Simulation summary

We ran PET-MAD-S 1.6 (machine-learned potential) on SnHgCu2SSe3 [Cm, monoclinic] and found that its V/N is 23.8 Å³/atom.
We ran DFT (PBEsol) on HgZnAu4Cd2Ba2 [C222, orthorhombic] and found that its V/N is 24.2 Å³/atom.